First-principles data

SevenNet-l3i5 (machine-learned potential) gives CaRu2O6 (P-31m) an elastic stiffness c44 of 25.37 GPa, a Voigt-Reuss-Hill Poisson ratio ν_VRH of 0.350, a polycrystalline longitudinal sound velocity of 5.183 km/s, a transverse elastic wave velocity in the polycrystal of 2.491 km/s and a θD from elastic constants of 354.3 K.
GGA-PBEsol predicts that Ge4Se2STe (Cmmm) has a softest optical mode frequency at q = 0 (negative if unstable) of -88.29 cm⁻¹.
r²SCAN gives Ba2SnGe (C2) a unit-cell parameter a of 5.249 Å, a unit-cell parameter b of 12.33 Å, a unit cell dimension c of 4.526 Å, a crystal density of 5.283 g/cm³, an average nearest-neighbor distance of 3.194 Å and a Sn–neighbour distance averaged over the 2 closest atoms of 2.823 Å.
GGA-PBEsol predicts that RbSrH2F (P4/mmm) has an elastic stiffness c13 of 11.07 GPa, an elastic stiffness c33 of 102.8 GPa, an elastic stiffness c44 of 12.36 GPa, a Voigt-Reuss-Hill Poisson ratio ν_VRH of 0.242, a polycrystalline longitudinal sound velocity of 4.005 km/s and a transverse elastic wave velocity in the polycrystal of 2.337 km/s.
r²SCAN gives BaZrN2 (I-42d) a cell volume per atom of 19.4 A^3/atom.
GGA-PBEsol gives LaLuV2O8 (I-4m2) a total (electronic + ionic) dielectric constant of 12.8.
r²SCAN predicts that MgCdZn3S5 (R3m) has an elastic stiffness c13 of 44.43 GPa, an elastic stiffness c33 of 129.8 GPa, an elastic stiffness c44 of 21.70 GPa, a Voigt-Reuss-Hill Poisson ratio ν_VRH of 0.330, a polycrystalline longitudinal sound velocity of 5.214 km/s and a transverse elastic wave velocity in the polycrystal of 2.624 km/s.
r²SCAN predicts that Cd3Sn (Pm-3m) has a cell volume per atom of 23.4 A^3/atom.
EAM (force field) predicts that Ti5Co (P4/mmm) (remark: without LO-TO splitting) has a highest optical phonon frequency at Γ of 290 cm⁻¹.
rVV10 gives Lu2PbCl2 (R-3m) (remark: without LO-TO splitting) a highest optical phonon frequency at Γ of 201 cm⁻¹.
PET-OMAD-S (machine-learned potential) gives LaBi2O4Br (P4/mmm) (+0.8% uniaxial strain along [100]) a cell volume per atom of 18.3 A^3/atom.
HSE06+D3(BJ) predicts that platinum disulphide (P6_3mc) has a theoretical lowest direct bandgap of 1.826 eV.